Computed values

CaSb$_{2}$F$_{12}$ (P$\bar{1}$, No. 2) by r2SCAN+rVV10 => C$_{44}$ 12.6 GPa, C$_{55}$ 16.6 GPa, C$_{66}$ 7.2 GPa, C$_{14}$ 4.1 GPa, C$_{15}$ 0.1 GPa, C$_{16}$ -0.7 GPa
C$_{12}$H$_{22}$F$_{3}$OP (Cc, No. 9) by r2SCAN+rVV10 shifted to the HSE06 gap => b-axis refractive index at 589 nm 1.59, refractive index at 589 nm for light polarized at 11° to a 1.60, RI at 589 nm (22° from the c axis) 1.68